According to DD-PBE0 on HSE06 geometries, La on Hf's site next to interstitial H in HfSiO4 in I41/amd (charge +1, spin 1/2, about C1 symmetry, nucleus: Si with 4 O at 1.60 to 1.65 Å, 1.65 Å from the atom with the most spin) (remark: the defect's images may have set the spin's place) has a net unpaired spin inside the atomic Voronoi polyhedron of -0.007 electrons.

At the DD-PBE0 on HSE06 geometries level, a nearest-neighbor Zr_Al–Si_Al pair in alpha-Al2O3 (charge -1, spin 1/2, about C1 symmetry, nucleus: Si with 3 O at 1.74 to 1.76 Å, part of the defect, 2.5 Å from the atom with the most spin) (remark: this charge is never the stable one) shows a net unpaired spin inside the atomic Voronoi polyhedron of 0.014 electrons.

At the PBEsol on HSE06 geometries level, a nearest-neighbor Ta_Hf–Mg_Hf pair in ferroelectric orthorhombic HfO2 (charge -2, spin 1/2, about C1 symmetry, nucleus: Hf with 7 O at 2.04 to 2.23 Å, 3.45 Å from the atom with the most spin) (remark: the electron may be partly the host's own) shows a net unpaired spin inside the atomic Voronoi polyhedron of 0.014 electrons.

According to r2SCAN on HSE06 geometries, the Cd_Si defect in beta-N4Si3 (charge 0, spin 1, about Cs symmetry, nucleus: Si with 4 N at 1.71 to 1.73 Å, 1.73 Å from the atom with the most spin, mean of 3 alike) has a net unpaired spin inside the atomic Voronoi polyhedron of -0.002 electrons.